SCAN+rVV10 gives RuMo4Ti3N8 in Cm a density of states within about 0.4 eV of the Fermi level of 0.335 states/eV per atom.
PBEsol predicts that arsenic on the lead site (11-fold site) in Pb5Ba3 in Cmcm (sublattice concentration 1/20) has a density of states within about 0.4 eV of the Fermi level of 0.482 states/eV per atom.
optPBE-vdW predicts that a neutral vacant tantalum site in GaNi6Ta in P4/mmm (calculated in a cell of 32 atoms) has a density of states within about 0.4 eV of the Fermi level of 0.962 states/eV per atom, a spin polarisation near the Fermi level of -6.49 %, a net spin moment of the cell of 1.14 μB and a largest spin moment on one atom of 0.070 μB.
PBEsol gives Sb substituting for Sn (site 5 of 5) in Sn5Ge4Si in Cm (10% Sb) a density of states within about 0.4 eV of the Fermi level of 0.249 states/eV per atom.
PBEsol gives a neutral iron-on-silicon antisite (site 2 of 4) in FeRuLa2Si4 in Amm2 (calculated in a cell of 32 atoms) a density of states within about 0.4 eV of the Fermi level of 0.645 states/eV per atom, a spin polarisation near the Fermi level of -6.19 %, a net spin moment of the cell of 4.263 μB and a largest spin moment on one atom of 2.011 μB.
HISS predicts that thallium on the indium site in InAu2Hf2 in P42/mnm (sublattice concentration 1/8) has a density of states within about 0.4 eV of the Fermi level of 0.383 states/eV per atom.
SCAN+rVV10 gives Mo3NbSSe7 in P3m1 a density of states within about 0.4 eV of the Fermi level of 0.207 states/eV per atom.
r2SCAN+SOC gives tin on the arsenic site in CuGeAsTe in R3m (sublattice concentration 1/7) a density of states within about 0.4 eV of the Fermi level of 0.246 states/eV per atom.
OFR2 predicts that nitrogen on the carbon site in Al2V3C in P4132 (sublattice concentration 1/4) has a density of states within about 0.4 eV of the Fermi level of 0.523 states/eV per atom.
PBEsol gives Ag substituting for Pt in LaPtCu4 in P-6m2 (1 in 6) a density of states within about 0.4 eV of the Fermi level of 0.491 states/eV per atom.
r2SCAN+rVV10+SOC gives vanadium on the niobium site (site 1 of 2) in Nb2HfSi2C5 in Cm (sublattice concentration 1/6) a density of states within about 0.4 eV of the Fermi level of 0.328 states/eV per atom.
HSE06 predicts that GaAg3Au3 in P63/m has a density of states within about 0.4 eV of the Fermi level of 0.234 states/eV per atom.
r²SCAN gives Ni2AgCuIn8 in P422 a density of states within about 0.4 eV of the Fermi level of 0.428 states/eV per atom.
r²SCAN predicts that tantalum on the zirconium site in W4NbZr in F-43m (sublattice concentration 1/4) has a density of states within about 0.4 eV of the Fermi level of 0.624 states/eV per atom.
TASK gives a neutral Sc vacancy in Y2ScAu2 in P4/mbm (30-atom cell) a density of states within about 0.4 eV of the Fermi level of 0.901 states/eV per atom.
rev-vdW-DF2 predicts that chlorine on the sulfur site (site 3 of 3) in ordered TiPtS1.5Se2.5 in Pm (x_Cl = 8.33%) has a density of states within about 0.4 eV of the Fermi level of 0.351 states/eV per atom.
optPBE-vdW predicts that Cu6CaAs2 in P4/mmm has a density of states within about 0.4 eV of the Fermi level of 0.327 states/eV per atom.
PBEsol gives zirconium on the niobium site (next to 4 Nb and 12 V) in MoV8Nb3 in P3m1 (sublattice concentration 1/9) a density of states within about 0.4 eV of the Fermi level of 0.938 states/eV per atom.
r²SCAN predicts that Pd5V2 in C2/c has a density of states within about 0.4 eV of the Fermi level of 0.884 states/eV per atom, a spin polarisation near the Fermi level of 29.66 % and a largest spin moment on one atom of 1.425 μB.
HSE06 gives tellurium on the antimony site (site 3 of 3) in ordered InAs0.375Sb0.625 in P-1 (x_Te = 10%) a density of states within about 0.4 eV of the Fermi level of 0.434 states/eV per atom.
HSE06 gives Cu5AuPt6 in Immm a density of states within about 0.4 eV of the Fermi level of 0.530 states/eV per atom.
OFR2 predicts that a neutral vacant germanium site in Ta2Ge in I4/mcm (calculated in a cell of 24 atoms) has a density of states within about 0.4 eV of the Fermi level of 0.637 states/eV per atom.
AM05 gives Rh4Cu5 in I4/mmm a density of states within about 0.4 eV of the Fermi level of 1.115 states/eV per atom.
PBEsol predicts that zirconium on the yttrium site (next to 2 C and 1 N) in Y8C3NSe4 in R-3m (x_Zr = 3.12%) has a density of states within about 0.4 eV of the Fermi level of 0.198 states/eV per atom.
PBEsol gives a neutral barium self-interstitial in SnAl5CaBa4 in P-6m2 (calculated in a cell of 33 atoms) a density of states within about 0.4 eV of the Fermi level of 0.413 states/eV per atom.
LDA predicts that a neutral vacant iridium site (5-fold site) in Ir2NpSi2 in P4/nmm (calculated in a cell of 40 atoms) (remark: not the ground state) has a density of states within about 0.4 eV of the Fermi level of 1.752 states/eV per atom, a spin polarisation near the Fermi level of 68.42 %, a net spin moment of the cell of 27.73 μB and a largest spin moment on one atom of 3.323 μB.
HSE06 gives a neutral vacant carbon site (next to 4 Hf and 2 Ti) in Ti2HfC2N in I4mm (calculated in a cell of 30 atoms) a density of states within about 0.4 eV of the Fermi level of 0.211 states/eV per atom.
LDA gives a neutral hydrogen interstitial in Ta3Si2 in P4/mbm (calculated in a cell of 30 atoms) a density of states within about 0.4 eV of the Fermi level of 0.530 states/eV per atom.
BEEF-vdW gives Ni5Ge in Cmme a density of states within about 0.4 eV of the Fermi level of 1.324 states/eV per atom, a spin polarisation near the Fermi level of -18.75 % and a largest spin moment on one atom of 0.257 μB.
r2SCAN+SOC gives Cu2La2O5 in Pbam a density of states within about 0.4 eV of the Fermi level of 0.237 states/eV per atom.
r²SCAN predicts that tungsten on the nickel site in fluorite-type NiSi2 (sublattice concentration 1/16) (remark: doubtful) has a density of states within about 0.4 eV of the Fermi level of 0.275 states/eV per atom.
r2SCAN+rVV10 predicts that CoPTe in Pmn21 has a density of states within about 0.4 eV of the Fermi level of 0.210 states/eV per atom.